Calculated properties

| formula | symmetry | system | method | remark | result |
|---|---|---|---|---|---|
| GaIn3Te4 | #6 | 2D sheet, 3-layer slab | PBEsol+D3(BJ) | - | hole conductivity effective mass (directional harmonic mean) 1.179 m_0 |
| Cd2HgZn2Se4S | Cm | - | PBEsol | - | hole conductivity effective mass (directional harmonic mean) 0.140 m_0; mixing enthalpy with respect to Cm Cd2HgZn2S5 and Cm Cd2HgZn2Se5 1.883 meV/atom |
| MgCdHgZnS4 | P3 | - | LDA | - | hole conductivity effective mass (directional harmonic mean) 0.359 m_0 |
| Na2NbO6Ta | #99 | - | vdW-DF2 | doubtful | hole conductivity effective mass (directional harmonic mean) 1.673 m_0 |
| Au2Ge3K6Si5 | #6 | - | optB88-vdW | - | hole conductivity effective mass (directional harmonic mean) 0.704 m_0 |
| Br4MgZn | #10 | 2D sheet, 1 layer thick | PBE+D4 | - | hole conductivity effective mass (directional harmonic mean) 0.813 m_0 |
| Al3GaIn2N8Sc2 | #12 | - | PBEsol | doubtful | hole conductivity effective mass (directional harmonic mean) 0.699 m_0 |
| BrCuTe | #70 | 2D sheet, 2-layer slab | PBE+D3(BJ) | - | hole conductivity effective mass (directional harmonic mean) 1.550 m_0 |
| Ba2SrCaTi4O12 | I4/mmm | - | vdW-DF-cx | doubtful | hole conductivity effective mass (directional harmonic mean) 1.116 m_0 |
| PbZnPF | P4/nmm | - | PBE | doubtful: the gap is so narrow that the bands may be inverted | hole conductivity effective mass (directional harmonic mean) 0.610 m_0 |
| AlO4Ta | #109 | - | mBJ | - | hole conductivity effective mass (directional harmonic mean) 1.957 m_0 |
| InGaAl2O6 | Cm | - | PBEsol | - | hole conductivity effective mass (directional harmonic mean) 4.076 m_0; frequency of the highest optical mode at Γ in the computed cell 789.5 cm⁻¹; mixing enthalpy with respect to Cm GaAlO3 and Cm InAlO3 59.25 meV/atom |
| Ba4HfZrPb2O12 | I4/mmm | - | PBEsol | doubtful | hole conductivity effective mass (directional harmonic mean) 0.839 m_0 |
| MoS7TeW3 | #8 | - | GLLB-SC | - | hole conductivity effective mass (directional harmonic mean) 0.847 m_0 |
| Mg8S6SeTe | #8 | - | PBEsol | - | hole conductivity effective mass (directional harmonic mean) 0.549 m_0 |
| SSeTe4Zn6 | #21 | - | GLLB-SC | - | hole conductivity effective mass (directional harmonic mean) 0.230 m_0 |
| CdGa4MgO8 | #216 | - | LDA | doubtful | hole conductivity effective mass (directional harmonic mean) 2.808 m_0 |
| ClMg2P | #187 | - | LDA | doubtful | hole conductivity effective mass (directional harmonic mean) 0.558 m_0 |
| GeIn2O7Si | #8 | - | PBEsol | doubtful | hole conductivity effective mass (directional harmonic mean) 2.304 m_0 |
| MgCd2Cl6 | P-31m | sheet, 1 layer | PBE+D3(BJ) | doubtful | hole conductivity effective mass (directional harmonic mean) 1.508 m_0 |
| In6PAs5 | Pm | - | r2SCAN | doubtful: the gap is so narrow that the bands may be inverted | hole conductivity effective mass (directional harmonic mean) 0.045 m_0 |
| Zn5S2Se2Te | R3m | - | PBEsol | - | hole conductivity effective mass (directional harmonic mean) 0.251 m_0 |
| HfS6Sr2Zr | #87 | - | LDA | doubtful | hole conductivity effective mass (directional harmonic mean) 0.278 m_0 |
| Bi4S5Se | #11 | - | PBEsol | doubtful | hole conductivity effective mass (directional harmonic mean) 0.949 m_0 |
| MgSe2Zn | #115 | - | WC | - | hole conductivity effective mass (directional harmonic mean) 0.336 m_0; mixing enthalpy with respect to F-43m ZnSe and F-43m MgSe 17.13 meV/atom |
| LaO8Ta2Y | #5 | - | PBEsol | - | hole conductivity effective mass (directional harmonic mean) 2.086 m_0 |
| CdHg3MgTe6Zn | #1 | - | PBE | - | hole conductivity effective mass (directional harmonic mean) 0.095 m_0 |
| Hf2SSe3 | #6 | 2D sheet, 3-layer slab | r2SCAN+D3(BJ) | - | hole conductivity effective mass (directional harmonic mean) 0.211 m_0 |
| SnSi2Ge3 | Imm2 | - | PBE | doubtful: the gap is so narrow that the bands may be inverted | hole conductivity effective mass (directional harmonic mean) 0.086 m_0 |
| C2CdO6Zn | #148 | - | PBEsol | - | hole conductivity effective mass (directional harmonic mean) 1.698 m_0; mixing enthalpy with respect to R-3c CdCO3 and R-3c ZnCO3 -0.594 meV/atom |
| BiITe | #156 | 2D sheet, 1 layer thick | r2SCAN+D3(BJ) | - | hole conductivity effective mass (directional harmonic mean) 0.760 m_0 |
| CdMgO4Zn2 | #6 | - | r2SCAN | - | hole conductivity effective mass (directional harmonic mean) 0.704 m_0 |